We ran r2SCAN+rVV10 with HSE06 band edges on tetragonal Ba2CaWO6(112)/tetragonal CuInSe2(110) and found that its valence band step from CuInSe2 to Ba2CaWO6 is -2.82 eV and its conduction band step from CuInSe2 to Ba2CaWO6 is 0.68 eV.